r²SCAN predicts that titanium diffusion by exchange with a vacancy in VN (P-6m2) (on the V sublattice, in a pair with one V vacancy) (remark: this method missed its lab check) has an activation energy for diffusion with a frozen-in vacancy concentration of 2.12 eV.
RPBE on r²SCAN geometries gives yttrium diffusion by exchange with a vacancy in Ti2N (P42/mnm) (substitutional on the Ti site, paired with V_Ti) (remark: the same calculation in r2SCAN missed its lab check) an activation energy for diffusion with a frozen-in vacancy concentration of 1.96 eV.
optB86b-vdW on r²SCAN geometries gives scandium diffusion by exchange with a vacancy in TiSi2 (Cmcm) (Ti-site substitution plus Ti vacancy, a < c < b cell convention) (remark: the same calculation in r2SCAN missed its lab check; an upper bound) an activation energy for diffusion with a frozen-in vacancy concentration of 4.93 eV.
optB86b-vdW on r²SCAN geometries gives germanium diffusion by exchange with a vacancy in IrAl (Pm-3m) (substitutional on the Al site, paired with V_Al) (remark: the same calculation in r2SCAN missed its lab check; an upper bound) an activation energy for diffusion with a frozen-in vacancy concentration of 1.89 eV.
RPBE on r²SCAN geometries predicts that yttrium diffusion by exchange with a vacancy in AuAl2 (Fm-3m) (substitutional on the Al site, paired with V_Al) (remark: the same calculation in r2SCAN missed its lab check; may not be converged with the cell's size) has an activation energy for diffusion with a frozen-in vacancy concentration of 0.37 eV.
optB86b-vdW on r²SCAN geometries gives iron diffusion by exchange with a vacancy in Mo2C (Pbcn) (Mo-site substitution plus Mo vacancy, a < c < b cell convention) (remark: the same calculation in r2SCAN missed its lab check) an activation energy for diffusion with a frozen-in vacancy concentration of 2.23 eV.
RPBE on r²SCAN geometries gives magnesium diffusion by exchange with a vacancy in PtAl2 (Fm-3m) (substitutional on the Al site, paired with V_Al) (remark: the same calculation in r2SCAN missed its lab check) an activation energy for diffusion with a frozen-in vacancy concentration of 0.79 eV.
PBEsol on r²SCAN geometries predicts that germanium diffusion by exchange with a vacancy in NbB2 (P6/mmm) (substitutional on the Nb site, paired with V_Nb) (remark: the same calculation in r2SCAN missed its lab check; an upper bound) has an activation energy for diffusion with a frozen-in vacancy concentration of 4.55 eV.